First-principles data

MVS gives AlGa₃P₄ (space group P1̄) a calculated largest spacing between adjacent energy levels near the Fermi level of 1.050 eV and a calculated ε(lowest unoccupied) − ε(highest occupied) of 1.050 eV.

GFN1-xTB (tight binding) gives AsPt₄S₆Se₅Zr₂ (space group Cm) (close dopant pair) a DOS near EF (about ±0.4 eV) of 0.325 states/eV per atom.

PET-MAD-S 1.6 (machine-learned potential) gives BiIn₆Sb₂Se₃ (space group C2/m) (remark: doubtful: the cell and its end members may not have kept one structure) an energy relative to the composition-weighted average of In₂SbSe and In₂BiSe in their P4/mmm forms of 0.028 meV atom⁻¹.

PBEsol gives a thin film exposing the (110) face of Cu₂LaSbSn (approximately 9 Å in thickness, {100}-oriented in the parent tetragonal frame, gold in place of the outermost copper) a WF of 4.00 eV.

PBEsol0 gives InMgS₄Sc (space group Imma) a calculated largest spacing between adjacent energy levels near the Fermi level of 2.309 eV and a calculated ε(lowest unoccupied) − ε(highest occupied) of 2.309 eV.

HSE12s predicts that a neutral Ta vacancy defect (Vac_Ta) in Mg₄N₈Ta₃Ti (space group R3̄m) (supercell of 32 atoms) has a DOS near EF (about ±0.4 eV) of 0.095 states/eV per atom.

LDA predicts that neutral antisite Se on the Sb sublattice (Se_Sb) (site 3 of 4) in a sheet of Bi₂Sb₄SeTe₈ (supercell of 30 atoms) has a calculated largest spacing between adjacent energy levels near the Fermi level of 0.456 eV and a calculated ε(lowest unoccupied) − ε(highest occupied) of 0.000 eV.

r2SCAN predicts that Bi substituting for Hf in HfO2 (space group P42/nmc) (1 in 16) (remark: doubtful: two programs disagree under PBEsol) has a substitutional energy of 8.92 eV.

HSE06 predicts that a neutral H interstitial in MgO (space group Ibam) (48-atom cell, Mg-rich) (remark: doubtful: it includes the strain energy of another functional's geometry) has a formation enthalpy of 2.56 eV.

r2SCAN predicts that Ag6Cu (space group R-3m) has a calculated bandgap of 0.00 eV.

WC gives Co₃Rh (space group R3̄m) (remark: doubtful: it includes the strain energy of another functional's geometry) a formation energy per atom of 0.09 eV atom⁻¹.

vdW-DF-C09 gives O₃VZn (space group P1̄) a net magnetic moment μ of 0.20 Bohr magnetons per atom.

r²SCAN-L gives Ca₂Cu₂Y (space group P4/mbm) a DOS near EF (about ±0.4 eV) of 0.751 states/eV per atom.

Experimentally, Ca2Pb (Pnma) has a formation enthalpy of -215.6 kJ/mol. r2SCAN gives dicalcium plumbide (space group Pnma) (remark: doubtful: it includes the strain energy of another functional's geometry) a formation energy per atom of -0.71 eV atom⁻¹.

HSE06 predicts that CaGa₁₀Ru₄Sr (space group C2/m) has a DOS near EF (about ±0.4 eV) of 0.391 states/eV per atom and a max. Γ phonon freq. (computed cell) of 325.2 1/cm.

PET-OMAD-S (machine-learned potential) predicts that a (001) slab of MoTa₄ (space group I4/mmm) (film thickness 8.2 Å) has a specific surface energy of 2.95 J/m².